Computed values

| compound | symmetry | system | functional | mean relative phonon linewidth at 300 K (BTE, r2SCAN) [%] | wave-like tunneling fraction of the lattice thermal conductivity at 300 K from the Boltzmann transport equation with r2SCAN [%] |
|---|---|---|---|---|---|
| GaNiZr | No. 190 | temperature: 300 | Boltzmann equation in r2SCAN | 1.30 | 11.00 |